Computed values

a-SiO2 with a surface OH coverage of 4.1 per nm², reaction O-H* + MoO2Cl2 → O-MoO2Cl* + HCl at a full inhibitor layer of tris(dimethylamino)(methyl)silane (bound by SiMe(NMe2)3 + H* → SiC5H15N2* + C2H7N; 1.4 per nm²), less one molecule per cell,, 1.45 nm² surface unit cell, gas-phase pressure of 10 Pa by transition-state theory on r2SCAN+rVV10 (remark: not checked against measurements; one patch of a glass that a learned potential made; the slab has a lower form; with estimated vibrations) -> log10 of the rate constant of desorption of the gaseous product in s⁻¹ (400 °C) 12.1, log10 of the reaction probability per collision (400 °C) -3.8